TaNbAsP [Pmm2], +1.6% uniaxial strain along [010] by PBEsol -> lattice constant a 3.335 Å, b 3.451 Å, lattice parameter c 11.39 Å, density 9.624 g/cm^3, average nearest-neighbor distance ⟨d_NN⟩ 2.542 Å, smallest first-neighbour distance of phosphorus 2.509 Å
InB2N3 [P3m1] by PET-OMat-S (machine-learned potential) -> minimum optical phonon frequency ω_min at the Γ point (imaginary modes negative) 65.80 1/cm
CdZnTe2 [P3m1], +3% equibiaxial strain in (0001), other strain components zero by bond-order (force field) -> minimum optical phonon frequency ω_min at the Γ point (imaginary modes negative) 61.46 1/cm
KScHf2O6 [Amm2] by SevenNet-0+D3(BJ) (machine-learned potential) -> minimum optical phonon frequency ω_min at the Γ point (imaginary modes negative) -47.85 1/cm